## tetragonal Au₄Sc₅Zr in P4/mmm, substitutional silver on the gold site (site 2 of 2), 1 in every 16 substituted
OFR2 results
DOS near E_F (about ±0.4 eV): 0.899 states/eV per atom

## pyroxene-type BiGaO₃, substitutional arsenic on the gallium site, x_As = 25%
DFT (PBEsol) results
calculated widest DOS gap near the Fermi level E_F: 2.460 eV
calculated gap between the highest occupied and lowest unoccupied levels: 2.460 eV

## tetragonal Nb₅W₂ (100) in I4/mmm, 4.8-Å-thick slab
HSE06 hybrid DFT results
calculated band gap E_g: 0.0 eV

## trigonal CN₅NbTi₅ in P3m1
r2SCAN meta-GGA results
DOS near E_F (about ±0.4 eV): 0.370 states/eV per atom

## monoclinic Au₂K₂Te₄Th in C2/m
HSE06 hybrid DFT results
length of lattice vector a: 17.91 angstrom
unit-cell edge length b: 4.587 angstrom
cell length c: 8.414 angstrom
volumetric mass density: 6.393 g cm⁻³
mean nearest-neighbour distance: 2.956 angstrom
lattice angle β of the conventional cell: 114.1 degrees

## Fe2P2O7, (010) film, about 12 Å thick
DFT (PBEsol) results
length of lattice vector a: 4.718 angstrom
unit-cell edge length b: 6.497 angstrom
mean nearest-neighbour distance: 1.617 angstrom
separation of the outermost nuclei along the surface normal: 10.71 angstrom

## monoclinic Au₂HgSSiTe₃ in Cm
PBEsol+D3 results
remark: doubtful: it includes the strain energy of another functional's geometry
formation energy per atom: -0.1 eV per atom

## tetragonal AgHfZr (100) in I4mm, 8.0-Å-thick slab
r2SCAN meta-GGA results
mean nearest-neighbour distance: 2.949 angstrom
z_max − z_min of the slab's atomic positions: 6.364 angstrom
shortest interatomic distance: 2.870 angstrom

## TiRuSi in Pnma, Hf substituting for Ti, 1 in 8
MS1 results
remark: doubtful: it includes the strain energy of another functional's geometry
substitution energy E_sub: -0.1 eV

## Li2CuSn2 in I41/amd, (101) surface, 8.6 Å film
HSE06 hybrid DFT results
calculated band gap E_g: 0.0 eV

## monoclinic N₂O₃Sc₆ in C2/m
HSE06 hybrid DFT results
DOS near E_F (about ±0.4 eV): 0.296 states/eV per atom
formation energy referenced to the C2/m phases of Sc₆N₅ and Sc₆O₅: -68.90 meV per atom

## tetragonal Ba₄ClSbTe₂ (100) in I4/mmm, 10.3-Å-thick slab
HSE06 hybrid DFT results
surface formation energy: 0.3 J/m²

## rhombohedral PS₃Se₄Y₈ in R3̄m, neutral phosphorus-on-selenium antisite defect (site 1 of 2), 32-atom cell, chemical potentials of the pure elements
DFT (PBEsol) results
formation enthalpy: 0.2 eV

## tetragonal Al₄Mo₁₁Nb in I4̄2m
r2SCAN meta-GGA results
length of lattice vector a: 7.022 angstrom
cell length c: 9.924 angstrom

## cubic bismuth orthosilicate (Bi₄Si₃O₁₂) in I4̄3d, substitutional iridium on the silicon site, 1 in every 6 substituted
DFT (PBEsol) results
substitution energy E_sub: 9.2 eV

## monoclinic EuF₇Sn (100) in P2₁, 11.8-Å-thick slab
r2SCAN meta-GGA results
highest spin moment of any atom: 5.943 μ_B

## orthorhombic GeTa₂ (100) in Pnma, 10.2-Å-thick slab
HSE06 hybrid DFT results
DOS near E_F (about ±0.2 eV): 0.398 states/eV per atom

## wurtz-stannite copper zinc silicon sulfide, substitutional gold on the copper site, x_Au = 25%
r2SCAN meta-GGA results
length of lattice vector a: 7.378 angstrom
unit-cell edge length b: 6.524 angstrom
cell length c: 6.177 angstrom
avg. dopant–NN distance (4 neighbors): 2.574 angstrom
change in cell volume per atom: 3.697 %

## tetragonal AlMo₆Pt in P4̄m2, neutral aluminum-on-platinum antisite defect, 32-atom cell, chemical potentials of the pure elements
r2SCAN meta-GGA results
formation enthalpy: -0.6 eV

## triclinic BrCuI₃In in P1, substitutional selenium on the iodine site (site 3 of 3), 1 in every 15 substituted
DFT (PBEsol) results
calculated widest DOS gap near the Fermi level E_F: 1.115 eV
calculated gap between the highest occupied and lowest unoccupied levels: 0.000 eV

## rhombohedral Ag₃CuIn₄Te₈ in R3m
r2SCAN meta-GGA results
DOS near E_F (about ±0.4 eV): 0.156 states/eV per atom
formation energy referenced to the R3m phases of CuInTe₂ and AgInTe₂: 0.223 meV per atom

## tetragonal AsGaIn₄Sb₄ (100) in I4̄m2, 4.5-Å-thick slab
HSE06 hybrid DFT results
calculated min. direct gap: 1.400 eV

## Ge2O3 in R-3, sheet, 1 layer
DFT-LDA results
electron affinity χ: 2.2 eV

## hexagonal yttrium fluoroselenide (YSeF) in P6₃/mmc, (101̄0)-oriented surface, 3.5-Å-thick slab
vdW-DF-cx results
remark: doubtful: it includes the strain energy of another functional's geometry
surface formation energy: 0.8 J/m²

## Hf4MoIr3 in Fmmm
r2SCAN meta-GGA results
DOS near E_F (about ±0.4 eV): 0.383 states/eV per atom

## rhombohedral Al₅CoCu (112̄0) in R3m, 5.6-Å-thick slab
r2SCAN meta-GGA results
mean nearest-neighbour distance: 2.481 angstrom
z_max − z_min of the slab's atomic positions: 4.307 angstrom
shortest interatomic distance: 2.373 angstrom

## cubic FeLiPtTi (110) in F4̄3m, 4.2-Å-thick slab
DFT (PBEsol) results
remark: doubtful
DOS near E_F (about ±0.2 eV): 0.999 states/eV per atom
spin polarization near the Fermi level: -58.84 %
highest spin moment of any atom: 2.249 μ_B

## monoclinic Ag₂CdS₃SiTe in Cm
DFT (PBEsol) results
formation energy per atom: -0.4 eV per atom

## MgAl2Se4 in I-42m, Te substituting for Se, 1 in 20
DD-r2SCANH results
calculated widest DOS gap near the Fermi level E_F: 3.532 eV
calculated gap between the highest occupied and lowest unoccupied levels: 3.532 eV

## cubic Hg₃S₄Zn in P4̄3m, neutral sulfur self-interstitial, 32-atom cell, chemical potentials of the pure elements
HSE06 hybrid DFT results
remark: doubtful: it includes the strain energy of another functional's geometry
formation enthalpy: 1.7 eV

## triclinic NaNbO₇ScV in P1
HSE06 hybrid DFT results
volume per atom: 14 Å³ per atom

## cubic Cr₂Rh in Fd3̄m, substitutional manganese on the chromium site, 1 in every 16 substituted
DFT (PBEsol) results
substitution energy E_sub: -0.1 eV